Calculated properties

DFT-r2SCAN run on tetragonal Co2 Ti3 V1 in P4/mmm, #123 finished: plasma frequency = 3.52 eV, rms Fermi velocity = 2.74 ×10⁵ m/s, resistivity times mean free path = 12.2 ×10⁻¹⁶ Ω m², lowest plasma frequency = 3.29 eV, highest plasma frequency = 3.63 eV, resistivity times mean free path along best axis = 11.7 ×10⁻¹⁶ Ω m²